Hf3Se2 (P63/mmc), (10-12) surface by r2SCAN+rVV10 → electron work function 3.58 eV